(100) facet of LiF, ligand transfer F* + B(CH3)3 → CH3* + BF(CH3)2, which hands CH3 to a top Li atom (originally bonded to 5 F), 1.18 nm² cell; rev-vdW-DF2//r²SCAN+rVV10 (remark: not checked against measurements; the ligand ends on another atom); reaction energy from the separated reactants to the separated products: 2.00 eV
reaction Al(N(CH3)2)(acac)* → Al(acac)* + N(CH3)2* on Al/Cu-terminated θ-CuAl2(101), acac: acetylacetonate; RPBE//rev-vdW-DF2 (remark: this method puts whole depositions too far uphill); energy change of the surface reaction, each species adsorbed on its own: 0.50 eV
NH₃ on Rh(211) at an initial Cp coverage of 1.7 nm⁻², 1.78 nm² cell; RPBE//rev-vdW-DF2 (remark: the same calculation in rev-vdW-DF2 missed its lab check on clean surfaces; the search may have missed a lower arrangement of the layer; the clean surface's cell may differ in width); E_ads − E_ads(clean surface), positive if weaker: 0.22 eV
BiSbTe₃ (P2/m), Znᵢ, an ordered alloy, with the pure elements as reservoirs; r²SCAN+rVV10 with HSE06 band edges (remark: an unsure finite-size correction; a lower state may be missing; not checked against measurements); defect formation energy at mid-gap: 0.21 eV; defect charge state q (EF at midgap): 2 e
amorphous Ga-Zn oxide (Ga:Zn = 2:1), O atom (bonded to 2 Ga and 1 Zn at 1.86 to 1.92 Å), defect-free, quenched sample 5; LAK on r²SCAN geometries (remark: such values missed their lab check; a learned potential made the glass); nuclear quadrupole coupling constant C_Q of ¹⁷O: 2.43 MHz
one Nb atom replacing one Al atom 5.7 Å under the Al-terminated (100) face of NiAl; r²SCAN+rVV10 on rescaled rev-vdW-DF2 geometries (remark: the same calculation in rev-vdW-DF2 missed its lab check on pure metals; the clean slab may be magnetic); substitution energy of Nb for Al relative to bulk Nb and bulk Al: 1.82 eV
amorphous InGaZnO₄ surface carrying 6.9 × 10¹⁴ OH/cm², band of the O-H stretch of hydrogen-bonded OH bonded to Sn (one mode per cell) at the reacting site after the step O-SnMe3* + H2O → O-SnMe2(OH)* + CH4 (earlier: SnMe4 binds at O-H and loses Me as CH4), 1.2 nm² cell; DFT (PBEsol) (remark: one small patch, and a learned potential made the glass; another conformer than in r2SCAN+rVV10; the product may have lower forms); mean bond length ⟨r⟩ of the stretching bonds: 1.006 Å
monoclinic (P21/c) Hf0.25Zr0.75O2 with Al on 6.25% of the cation sites and compensating vacancies on 1.56% of the O sites, stress-free, one quasi-random Zr23Hf7Al2O63 cell; r²SCAN+rVV10; ρ: 6.607 g/cm^3; effective polar optical phonon frequency: 351 1/cm
HfO2 (Pca21), (100) surface, polar orthorhombic structure, axes b < c < a, 15.7 Å slab, relaxed in the 1×1 cell, cut between atomic planes 0.17 Å apart, with O outermost on both sides, for the Hf atom 0.94 Å below the outermost atom; r2SCAN meta-GGA (remark: may depend on the slab's thickness; not fully relaxed); atomic displacement along the outward surface normal from the bulk-truncated position: -0.03 Å; in-plane shift Δr∥ from the bulk lattice site: 0.04 Å; Bader charge: 2.58 e; nearest Hf–O separation: 1.968 Å
clean Ge(111)-2x2, adatom model, reaction Al(CH3)3(g) → Al(CH3)2* + CH3* (dissociative adsorption; Al(CH3)2 goes to the Ge rest atom and CH3 to the Ge adatom) at an adatom and the nearest rest atom (bare Ge and bare Ge), 1.66 nm² cell; rev-vdW-DF2//r²SCAN+rVV10 (remark: r2SCAN+rVV10 missed its lab check on barriers); barrier height referenced to the adsorbed state: 0.42 eV; apparent activation energy (TS relative to the separated reactants): -0.38 eV; Ea,rev: 0.52 eV
polar Pca2₁ ZrO₂ with cation-site fractions of 6.25% Ge and 6.25% Ti, stress-free, one quasi-random Zr28Ge2Ti2O64 cell, uniform polarization reversal through the tetragonal structure; HSE06 on r²SCAN+rVV10 geometries (remark: the polar phase is strongly distorted); computed band-gap energy (at the transition state): 4.77 eV
dissociation of adsorbed SiH₂I₂ into SiHI₂* and H* on Si-terminated CoSi₂(111) bearing 1.3 ⁱPr-amd per nm², 1.49 nm² cell, iPr-amd: N,N'-diisopropylacetamidinate; RPBE//rev-vdW-DF2 (remark: the barrier may be too low, as DFT didn't follow the whole path); reverse Ea relative to isolated adsorbed products: 1.46 eV; apparent activation barrier, referenced to the gas-phase reactant: 1.86 eV
zinc-blende indium(III) phosphide (F4̄3m), Be_{In}, charge -1, Td symmetry; PBEsol at r²SCAN's lattice; average distance between the defect Be and its 4 neighbouring P atoms in a supercell of 64 lattice sites sampled at a single k-point: 2.264 Å
the aqueous cleavage of the Ti-O bond of Ti(OH)3-OSi(OH)3 (a cluster model of a silicate of Ti) by H3PO4, 3 further explicit waters, etchant at 1 mol/L, a path on which the metal first binds the new group; ωB97M-V/SMD//B3LYP-D4 (remark: this method missed its lab check; the change with temperature is unreliable; the metal has fewer neighbors than in many solids, so may react far more easily than its film; the metal may hold too few waters; ωB97M-V's barriers on metals are below measured ones; forms with a further bridge, which can be much lower, were left out); activation free energy at 80 °C (largest rise from the reactants or any earlier minimum): 45.5 kJ/mol; log10 of the pseudo-first-order Eyring rate constant per bond in s⁻¹ at 80 °C and 1 mol/L etchant: 6.1; activation free energy at 160 °C (largest rise from the reactants or any earlier minimum): 46.6 kJ/mol
the gas-phase dissociation ScCl3(thf) → ScCl2(thf) + Cl, thf: tetrahydrofuran; PBE0-D3(BJ)//ωB97X-D3(BJ) (remark: not checked against measurements); D_0: 5.20 eV
SiO₂(101) (α-cristobalite, 4.9 single silanols/nm²), reaction Si-O-H* + GaMe3 → Si-O-GaMe2* + CH4 (next cycle's ligand exchange; following O-H* + SiCl4 → O-SiCl3* + HCl and then O-SiCl3* + H2O → O-SiCl2(OH)* + HCl and then O-SiCl2(OH)* + H2O → O-SiCl(OH)2* + HCl and then O-SiCl(OH)2* + H2O → O-Si(OH)3* + HCl; the grafted Si is bonded to one O of the surface), 1.63 nm² cell; transition-state theory on HSE06-D3(BJ)//r²SCAN+rVV10 (remark: r2SCAN+rVV10 missed its lab check on barriers); log_10 k(300 °C) for barrier crossing by the adsorbed reactant (k in s⁻¹): 6.8; log_10 k(400 °C) for barrier crossing by the adsorbed reactant (k in s⁻¹): 7.7
elemental silicon-I, Siᵢ-Bi_{Si} pair, charge 0, spin 1/2, about Cs symmetry, nucleus: Bi with 5 Si at 2.53 to 3.06 Å, part of the defect and with the most spin; DD-PBE0 on HSE06 geometries; atomic spin population (Voronoi partitioning): 0.348 electrons
F-43m AlAs host with zinc incorporated at 3.12% of the aluminum lattice positions (6.8×10²⁰ cm⁻³), periodic array of neutral dopants, at the undoped r2SCAN lattice, site symmetry -43m; r2SCAN meta-GGA (remark: not checked against measurements); ⟨dNN⟩ around Zn: 2.455 Å; displacement Δr of Zn relative to the host lattice site: 0.00 Å; average first-nearest-neighbor (1NN) distance at the host site prior to substitution: 2.459 Å
clean rutile TiO₂(110), ordered monolayer of the phosphonic acid C7H9O3P (R-PO(OH)2 → RPO3H* + H*, R = benzyl, H* on a surface anion); optB88-vdW on rev-vdW-DF2 geometries (remark: not checked against measurements; sensitive to the slab's thickness; a small difference, which magnifies errors; at one density or more, protons moved, so the layer isn't quite the equation's product); incremental reaction energy per added molecule (2.61 → 3.49 nm⁻², negative if exothermic): -2.4 eV
(CH₃)₃CNH₂* → CH₃C(CH₂)(CH₃)NH₂* + H* on EtCp-precovered Ir(111) (1.9 EtCp/nm²), 1.61 nm² cell; optB88-vdW//rev-vdW-DF2 (remark: the same calculation in rev-vdW-DF2 missed its lab check on clean surfaces' barriers; any barrier to entering the layer is left out); apparent activation barrier, referenced to the gas-phase reactant: -0.42 eV
surface step Ni(CH₂CHCH₂)* + H* → Ni* + CH₃CHCH₂* over Al-terminated Ni₂Al₃(101̄1); r²SCAN+rVV10//rev-vdW-DF2 (remark: the same calculation in rev-vdW-DF2 missed its lab check; the surface itself rearranges; the saddle is only one stage's, and another may be higher; DFT didn't follow the whole path); reaction barrier referenced to the separately adsorbed reactants: 1.61 eV
(2×2)-O/Ru(0001), 0.25 ML in hcp hollow sites, band of the W-F stretch of F bonded to W (one mode per cell) at the reacting site after the step WF6 → WF5* + F*, 1.0 nm² cell; rev-vdW-DF2 (remark: the product may have lower forms); mean bond length ⟨r⟩ of the stretching bonds: 1.885 Å
polar Pca2_1 ZrO₂(001) slab between the (111) faces of two silver electrodes shorted together, 8 cation planes thick, fcc Ag strained to fit the film, abrupt single-domain model, polarization counted from cubic fluorite; PBEsol on r²SCAN+rVV10 geometries (remark: the same calculation in r2SCAN+rVV10 missed its lab check; the electrode is strained by up to 5.3%; includes any change in the interface's bonding); ferroelectric modulation of the electron barrier height (polarisation away from minus towards the electrode): 0.05 eV
(0001) face of β-Si₃N₄ bearing 6.0 NH₂ and 6.0 NH per 100 Å², reaction N-SiH2(NHtBu)* + H → N-SiH2* + tBuNH2 (ligand's removal by a hydrogen atom; following N-H* + SiH2(NHtBu)2 → N-SiH2(NHtBu)* + tBuNH2; the grafted Si is bonded to one NH of the surface), 1.50 nm² cell; rev-vdW-DF2//r²SCAN+rVV10 (remark: not checked against measurements; no other adsorption site was searched); energy change on reactant adsorption (adsorbed minus separated): -0.15 eV
hydroxylated wurtzite ZnO(0001), with 5.6 bridging OH per nm², reaction O-H* + InMe2(dmp) → O-InMe(dmp)* + CH4 (first ligand exchange; dmp = 3-dimethylaminopropyl), 1.08 nm² cell; RPBE//r²SCAN+rVV10 (remark: r2SCAN+rVV10 missed its lab check on barriers; the polar slab has an unscreened field); energy barrier measured from an intermediate: 1.06 eV; apparent activation energy (TS relative to the separated reactants): 0.83 eV; reverse reaction barrier relative to the adsorbed product state: 1.14 eV
SiH₄* + Cl* → SiH₃* + HCl* at the Si-terminated (110) facet of Mo₃Si with 8.9 Cl per nm² already preadsorbed, 1.35 nm² cell; harmonic transition-state theory on rev-vdW-DF2 (remark: this method missed its lab check on clean surfaces' barriers; the layer rearranges into a higher form than its reference, and a lower one may exist); log10(kf/s⁻¹) at 200 °C, per site at unit coverages: -10.5; log10(kf/s⁻¹) at 300 °C, per site at unit coverages: -6.9; log10(kf/s⁻¹) at 400 °C, per site at unit coverages: -4.4; 300 °C reverse rate constant per site at unit coverages, log10(k/s⁻¹): -2.2
acetylacetone (enol) adsorbed on fluorinated α-Al2O3(1-102), with 8.2 terminal F and 8.2 bridging F per nm², coverage 0.82 per nm², intact; r²SCAN+rVV10 (remark: the surface is metastable, as it has a lower form; a bond of the surface opens); net Bader charge of the adsorbate: 0.06 e; change in vacuum level on adsorption: -2.88 eV
CH₃C(CH₃)CH₃ adsorbed on the silicon-terminated (112) face of tetragonal WSi₂ already covered with 7.2 nitrogen atoms per square nanometer, 1.24 nm² cell; RPBE//rev-vdW-DF2 (remark: the same calculation in rev-vdW-DF2 missed its lab check on clean surfaces; the surface itself rearranges); reaction energy of formation from gaseous CH₄ and gaseous H₂: 2.55 eV; E_ads − E_ads(clean surface), positive if weaker: 0.03 eV
RuCl₄* → RuCl₃* + Cl* over RuSi(110) in the CsCl structure type, Ru/Si-terminated, carrying 7.2 CH₃/nm², 0.97 nm² cell; r²SCAN+rVV10//rev-vdW-DF2 (remark: the same calculation in rev-vdW-DF2 missed its lab check on clean surfaces' barriers; the surface itself rearranges; the layer rearranges into a higher form than its reference, and a lower one may exist; the saddle has no imaginary mode on a rigid slab; may be bound too weakly, as this method favours another spin); ETS − EIS, with the adsorbed reactant as initial state: 0.89 eV
perovskite CaTiO3 with 1 La for Ca and 1 K for Ca in 8 formula units, lowest arrangement found, stress-free, space group R3, pseudocubic axes a ≤ b ≤ c; DFT (PBEsol) (remark: not checked against measurements; the perovskite cell's tilts and polarity may come from its cation order); mean octahedron–anion–octahedron bond angle: 156.5 °
fivefold site on the (100) surface of ScF₃, ligand transfer F* + Si(CH3)3(NMe2) → NMe2* + SiF(CH3)3, which hands NMe2 to a top Sc atom (originally bonded to 5 F), 1.62 nm² cell; r²SCAN+rVV10 (remark: the product has a lower form); zero-point energy correction to the reaction energy, from separated reactants to separated products: 0.01 eV
surface reaction SiH₃CH₃* → SiH₂CH₃* + H* on silicon-terminated TaSi₂(101̄2) precovered with 7.9 CH₃O/nm², 1.53 nm² cell; harmonic transition-state theory on RPBE//rev-vdW-DF2 (remark: the layer has a lower arrangement that the search missed; the surface itself rearranges; counts from the reactant's rearranged layer; the top may be too high, as its layer is in a higher form than the reactant's; the search may have missed a lower arrangement of the layer; may include a further rebuilding of the surface; the barrier may be far too high, as the top wasn't joined to the reactant; any barrier to entering the layer is left out; no saddle, as the path falls straight to the products); log10 of the unblocked reaction probability per gas-surface encounter at 300 °C (no blocking by the layer): -19.7